DFT results

[DFT (PBE)] Mg3Cd [Pm-3m, cubic]: near-Fermi-level density of states (DOS, window half-width ≈ 0.2 eV) = 0.406 states/eV per atom, mean Fermi speed = 10.40 10⁵ m/s